- Ag-Al compound Ag₄Al₃, thin (100)-oriented layer, about 11 Å thick ({211} on the underlying cubic axes), with Li for the outermost Ag: HSE06 DOS within ~0.2 eV of EF 0.287 states/eV per atom
- IrCo4Ni3 in P3m1, (11-20) surface, 5.1 Å film: BLYP DOS within ~0.2 eV of EF 1.480 states/eV per atom, degree of spin polarisation around EF -58.51 %, maximum spin magnetic moment on a single atom 1.865 μ_B
- Cr-Pd-Au compound CrPd₃Au in C2/c, No. 15, (001) surface plane, 9.0 Å film: HSE06 (remark: not the ground state) DOS within ~0.2 eV of EF 0.253 states/eV per atom, degree of spin polarisation around EF 18.38 %, maximum spin magnetic moment on a single atom 3.780 μ_B
- YZrAs (yttrium zirconium arsenide), thin (100)-oriented layer, about 8 Å thick (on the ordered crystal's own axes), with Tb for the outermost Y: PBEsol DOS within ~0.2 eV of EF 2.074 states/eV per atom, degree of spin polarisation around EF -50.52 %, maximum spin magnetic moment on a single atom 5.840 μ_B
- Hf₃N (hafnium nitride) in R3̄c, No. 167, (112̄0) surface plane, 11.0 Å film: PBEsol DOS within ~0.2 eV of EF 0.794 states/eV per atom
- Mo-Rh-Zn compound MoRh₃Zn₂ in P4/mmm, No. 123, (101) surface plane, 8.2 Å film: r2SCAN+SOC DOS within ~0.2 eV of EF 0.717 states/eV per atom
- Sr₂P (strontium phosphide) in R3̄m, No. 166, (112̄0) surface plane, 8.9 Å film: r2SCAN+rVV10 DOS within ~0.2 eV of EF 0.300 states/eV per atom
- MgRuCoSi (magnesium ruthenium cobalt silicide) in F4̄3m, No. 216, (110) surface plane, 10.3 Å film: PBEsol DOS within ~0.2 eV of EF 0.899 states/eV per atom
- Ir3Co4Pt in P4mm: r2SCAN DOS within ~0.2 eV of EF 1.128 states/eV per atom, degree of spin polarisation around EF -19.22 %, maximum spin magnetic moment on a single atom 2.094 μ_B
- mitrofanovite Pt₃Te₄ (112̄0) in R3̄m, No. 166, 10.0 Å film: r2SCAN DOS within ~0.2 eV of EF 0.459 states/eV per atom
- U-Hg compound UHg₂ in P6/mmm, No. 191, (101̄0) surface plane, 4.4 Å film: LDA DOS within ~0.2 eV of EF 2.473 states/eV per atom, degree of spin polarisation around EF 48.69 %, maximum spin magnetic moment on a single atom 2.640 μ_B
- Sr-Ag-Ga compound Sr₂Ag₂Ga in C2/c, No. 15: SOGGA DOS within ~0.2 eV of EF 0.617 states/eV per atom
- Au3In2Bi2 in C2/m, (110) surface, 4.1 Å film: r2SCAN DOS within ~0.2 eV of EF 0.561 states/eV per atom
- Pt-Ni-Cu-Al compound PtNi₂CuAl₄ in P4mm, No. 99, (110) surface plane, 4.1 Å film: SG4 DOS within ~0.2 eV of EF 0.384 states/eV per atom
- Sc₂Ti₂Sn₂O (scandium titanium tin oxide) in I4/mmm, No. 139, (100) surface plane, 6.2 Å film: PBEsol DOS within ~0.2 eV of EF 1.230 states/eV per atom
- MgNiN (magnesium nickel nitride) in P4/mmm, No. 123: HSE06 DOS within ~0.2 eV of EF 0.167 states/eV per atom, degree of spin polarisation around EF -88.77 %, maximum spin magnetic moment on a single atom 0.856 μ_B
- Pt-Ni-Al compound PtNi₅Al₆ in Cmmm, No. 65, (010) surface plane, 18.5 Å film: r2SCAN+rVV10 DOS within ~0.2 eV of EF 0.425 states/eV per atom
- MoAl in P4/nmm: HSE06 DOS within ~0.2 eV of EF 0.356 states/eV per atom, mean Fermi velocity ⟨vF⟩ 5.931 10⁵ m/s
- Sc₂InS (scandium indium sulfide) in R3̄m, No. 166: HSE06 DOS within ~0.2 eV of EF 0.390 states/eV per atom, mean Fermi velocity ⟨vF⟩ 5.375 10⁵ m/s
- HfAlC₂ (hafnium aluminum carbide) in P4/mmm, No. 123, (110) surface plane, 9.0 Å film: HSE06 (remark: doubtful) DOS within ~0.2 eV of EF 0.450 states/eV per atom
- Mg-Sc-Pt-Au compound MgScPtAu in F4̄3m, No. 216, (110) surface plane, 9.2 Å film: MS0 DOS within ~0.2 eV of EF 0.607 states/eV per atom
- Sc-Co compound Sc₄Co in I4/m, No. 87, (101) surface plane, 8.9 Å film: LDA DOS within ~0.2 eV of EF 1.390 states/eV per atom
- MnSnSe4 in C2/m: r2SCAN DOS within ~0.2 eV of EF 0.146 states/eV per atom, degree of spin polarisation around EF 35.75 %, maximum spin magnetic moment on a single atom 3.420 μ_B
- Ca-Mg-Au compound CaMgAu₂ in P4/mmm, No. 123, (110) surface plane, 12.1 Å film: rVV10 (remark: doubtful) DOS within ~0.2 eV of EF 0.516 states/eV per atom
- CaIrP (calcium iridium phosphide) in I4₁md, No. 109: r2SCAN DOS within ~0.2 eV of EF 0.395 states/eV per atom
- La-Y-In compound LaY₂In₆ in P6/mmm, No. 191, (101̄0) surface plane, 14.7 Å film: HSE06 (remark: doubtful) DOS within ~0.2 eV of EF 0.469 states/eV per atom
- Y-Ga-Al compound Y₆Ga₂Al in P6̄2m, No. 189, (101̄0) surface plane, 13.5 Å film: BEEF-vdW DOS within ~0.2 eV of EF 1.344 states/eV per atom
- Pd-Au-Al compound Pd₃Au₂Al in Cmmm, No. 65, (010) surface plane, 12.4 Å film: r2SCAN DOS within ~0.2 eV of EF 0.266 states/eV per atom
- Sc-Ru-Ga-Al compound Sc₃RuGa₂Al₃ in P6̄2m, No. 189: PBEsol DOS within ~0.2 eV of EF 0.563 states/eV per atom, G_VRH 67.70 GPa, isotropic Young's modulus in the Voigt–Reuss–Hill (VRH) scheme 167.5 GPa, C11 180.5 GPa, C12 60.28 GPa, C13 73.09 GPa
- HfMoGe (hafnium molybdenum germanide) in Pnma, No. 62, (100) surface plane, 13.9 Å film: r2SCAN DOS within ~0.2 eV of EF 0.501 states/eV per atom
- TiTaNi2Si2 in Amm2, (010) surface, 3.9 Å film: MVS DOS within ~0.2 eV of EF 0.954 states/eV per atom
- BNZr₂ (001) in Cmcm, No. 63, 9.5 Å film: r2SCAN DOS within ~0.2 eV of EF 0.416 states/eV per atom